DFT results

Calculations on phosphorus-doped TiO2 (anatase) with titanium vacancies (Ti sites per 12 f.u.: 4 substituted, 1 empty) (lowest arrangement found, stress-free, space group P1) with r2SCAN+rVV10 (remark: not checked against measurements; the anatase cell is partly reconstructed) yield a calculated bandgap of 3.05 eV.
Calculations on antipolar orthorhombic Pbca HfO2 with a gadolinium cation fraction of 6.25% and a compensating oxygen-vacancy concentration of 1.56% of O sites (clamped to the polar phase's (111) plane at -1% biaxial strain, in its own lowest orientation, one quasi-random Hf30Gd2O63 cell) with HSE06 on r2SCAN+rVV10 geometries (remark: not checked against measurements; 4f levels left out) yield a calculated bandgap (counting any defect levels) of 5.57 eV.
Calculations on Al-doped t-ZrO2 (P42/nmc, 6.25% cation substitution, 1.56% of O sites vacant for charge compensation, dopants filling successive cation planes normal to the polar-phase c axis) (stress-free, Zr30Al2O63 cell) with hybrid DFT (HSE06) (remark: not checked against measurements) yield a calculated bandgap (counting any defect levels) of 5.49 eV.
Calculations on the monoclinic P21/c phase of HfO2 with 3.12% of the O atoms removed for charge compensation and 12.5% of the cations replaced by Y, layer by layer, in adjacent cation planes normal to the b axis of the ferroelectric phase (stress-free, Hf28Y4O62 cell) with hybrid DFT (HSE06) (remark: not checked against measurements) yield a calculated bandgap (counting any defect levels) of 5.19 eV.
Calculations on antipolar Pbca-Hf0.5Zr0.5O2 with 12.5% of the host cations replaced by cerium (clamped to the polar phase's (111) plane at +2% biaxial strain, in its own lowest orientation, one quasi-random Hf14Zr14Ce4O64 cell) with HSE06 on r2SCAN+rVV10 geometries (remark: not checked against measurements) yield a calculated bandgap (counting any defect levels) of 3.82 eV.
Calculations on tetragonal (P42/nmc) Hf0.5Zr0.5O2 with La on 6.25% of the cation sites and P on 6.25% of the cation sites (stress-free, one quasi-random Hf14Zr14La2P2O64 cell) with HSE06 on r2SCAN+rVV10 geometries (remark: not checked against measurements; the tetragonal cell is distorted, and is tetragonal only on average) yield a calculated bandgap (counting any defect levels) of 5.69 eV.
With HSE06 on r2SCAN+rVV10 geometries, we obtain for GaN:Ca,Ti (8.33 and 8.33 cat%, respectively), layered hexagonal structure with the layers fixed flat (clamped to the wurtzite phase's (0001) plane at -2% biaxial strain, one quasi-random Ga40Ca4Ti4N48 cell) (remark: this method missed its lab check) a calculated bandgap (counting any defect levels) of 2.90 eV.
Calculations on polar orthorhombic ZrO2 (No. 29) with 3.12% of the anions replaced by C and 3.12% of the O sites vacant to balance charge (stress-free, Zr32C2O60 cell) with DFT (r2SCAN) (remark: not checked against measurements) yield a calculated bandgap (counting any defect levels) of 2.55 eV.
Calculations on Pca2₁ HfO2 with 6.25% Ba on cation sites, compensated by vacancies on 3.12% of O sites ((111) film at -2% biaxial strain, one quasi-random Hf30Ba2O62 cell) with DFT (PBEsol) (remark: not checked against measurements) yield a calculated bandgap (counting any defect levels) of 3.83 eV.
With HSE06 on r2SCAN+rVV10 geometries, we obtain for antipolar orthorhombic (Pbca) ZrO2 with S on 1.56% of the anion sites (stress-free, Zr32O63S cell) (remark: not checked against measurements) a calculated bandgap (counting any defect levels) of 4.40 eV.
Calculations on antipolar Pbca-ZrO2 with 12.5% of the host cations replaced by cerium (clamped to the polar phase's (111) plane at +2% biaxial strain, in its own lowest orientation, one quasi-random Zr28Ce4O64 cell) with r2SCAN+rVV10 (remark: not checked against measurements) yield a calculated bandgap (counting any defect levels) of 2.26 eV.
With hybrid DFT (HSE06), we obtain for Pca2₁ Hf0.75Zr0.25O2 with 6.25% Ti on the cation sites (stress-free, one quasi-random Hf23Zr7Ti2O64 cell) (remark: not checked against measurements) a calculated bandgap (counting any defect levels) of 4.76 eV.
Calculations on Al0.67Sc0.33N:Ca,Si (2.08 and 2.08 cat%, respectively), layered hexagonal structure with the layers fixed flat (stress-free, one quasi-random Al30Sc16SiCaN48 cell) with HSE06 on r2SCAN+rVV10 geometries (remark: this method missed its lab check) yield a calculated bandgap (counting any defect levels) of 2.82 eV.
Calculations on Pca2₁ Hf0.75Zr0.25O2 with 12.5% Y on cation sites, compensated by vacancies on 3.12% of O sites (stress-free, one quasi-random Hf21Zr7Y4O62 cell) with DFT (PBEsol) (remark: not checked against measurements) yield a calculated bandgap (counting any defect levels) of 3.81 eV.
With DFT (LDA), we obtain for a 2-QL In2S3 film (α-In2Se3 prototype) with AcBbA–BcCaB stacking and a tetrahedral–tetrahedral interface (under a vertical pressure of 1 GPa, sites lettered from the bottom, anions in capitals) (remark: not checked against measurements; a layer's own planes slip at some shifts, so it may keep its form only by symmetry) a calculated bandgap of 0.93 eV.
Calculations on Pca2₁ HfO2 with 12.5% Ti on the cation sites ((111) film at 0% biaxial strain, one quasi-random Hf28Ti4O64 cell, uniform polarization reversal with the polar and spacer layers swapping roles) with HSE06 on r2SCAN+rVV10 geometries yield a calculated bandgap (at the transition state) of 4.98 eV.